the reaction SiH3CH3* → CH3* + SiH3* on Ni/Si-terminated NiSi(111) precovered with 0.6 iPr-dad per nm² (1.54 nm² cell, iPr-dad: 1,4-diisopropyl-1,4-diazabutadiene) was studied in r²SCAN+rVV10//rev-vdW-DF2 (remark: the same calculation in rev-vdW-DF2 missed its lab check on clean surfaces' barriers; a lower path, on which other bonds change too, may exist), where its Ea,rev (from separately adsorbed products) equals 3.14 eV and its saddle-point energy with respect to the gaseous reactant equals 1.34 eV. Within r²SCAN+rVV10//rev-vdW-DF2, the reaction Si3H8* → SiH3SiH2* + SiH3* on Si-terminated PtSi(011) (axes b < a < c) precovered with 6.3 Cl per nm² (supercell area of 1.58 nm²) (remark: the same calculation in rev-vdW-DF2 missed its lab check on clean surfaces' barriers; the surface itself rearranges) is found to have an Ea,rev (from separately adsorbed products) of 2.11 eV.